Crystal; Symmetry; System; Functional; Remark; Result; lab value
In7P2As4Sb; R3m; at p = 6 GPa; DFT (PBEsol); -; volume 25.9 Å³/atom; -
antifluorite Mg2Ge; -; uniaxially strained by +2% along [001], zero transverse strain; r2SCAN meta-GGA; -; "onset of strong absorption (10 per μm) 2.127 eV; reflectance at 589 nm 46.68 %; refractive index at 589 nm 5.284; extinction coefficient at 589 nm 0.387; refractive index at 193 nm 0.568; extinction coefficient at 193 nm 2.204"; unstrained Mg2Ge (Fm-3m): refractive index = 3.9 (at 550 nm, approximate value)
N3Cl; Cmc21; -; r2SCAN+D3(BJ); -; volume 16.6 Å³/atom; -
La2AgPb; Fm-3m; -; SG4; without LO-TO splitting; highest zone-center phonon 116 cm-1; -
TiRh4Zn2Ge; P4/mmm; ε_biax = +2% in the (001) plane, all other strains zero; WC; -; density of states within about 0.2 eV of the Fermi level 0.352 states/eV per atom; -
IrRuZnGa; F-43m; -; r2SCAN meta-GGA; -; "density of states within about 0.2 eV of the Fermi level 0.883 states/eV per atom; mean Fermi velocity 4.587 10⁵ m/s"; -
Pb2CdBr6; P-31m; -1% uniaxial strain along [11-20]; rev-vdW-DF2; -; "energy relative to the unstrained cell 0.300 meV/atom; uniaxial stress, positive in tension -0.242 GPa"; -
HfZr2SiC4; P3m1; -; DD-RSH-CAM; -; calculated smallest direct gap 1.548 eV; -